Compound & Space group & System & Method & Result \\
\hline
CrCu$_{2}$In & Fm-3m & - & PET-OMat-S (machine-learned potential) & E$_{form}$ 0.19 eV/atom \\
Cu$_{2}$AlGaO$_{4}$ & P-6m2 & superlattice, 2/2 stacking & MACE-MPA-0 (machine-learned potential) & modulus of rigidity (Hill average) 63.99 GPa; E$_{Hill}$ 168.2 GPa; Poisson's ratio (Voigt–Reuss–Hill average) 0.314; isotropic aggregate V$_{P}$ 6.552 km s⁻¹; transverse sound velocity v$_{t}$ of the polycrystalline aggregate 3.411 km s⁻¹; Debye temperature (elastic) 513.1 K \\